Computed values

Crystal	Symmetry	Theory	Result
Ga7P2As3Sb2	R3m	PBEsol	volume 23.5 Å³/atom
Ra2ZnSO6	Fm-3m	HISS	lowest optical phonon at the zone centre (negative if imaginary) -101.6 cm⁻¹